First-principles data

SmCoGe2 (space group Cmcm) by DFT-r2SCAN => B0 114 GPa
Hf6FeTe2 (space group P-62m) by DFT-r2SCAN => B0 128 GPa
La6Ge2PSe3 (space group C2/m) by r2SCAN+rVV10 => B0 68 GPa
Ti2Ni2AlSb (space group I-42d) by DFT-r2SCAN => B0 139 GPa
Mg6PdPt (space group R-3m) by DFT-r2SCAN => B0 75 GPa
NiCu5Zn (space group Cm) by DFT-r2SCAN => B0 164 GPa
Sr3ZnTa2O9 (space group P-3m1) by DFT-r2SCAN => B0 162 GPa
Ba3GaS4Cl (space group Pnma) by r2SCAN+rVV10 => B0 46 GPa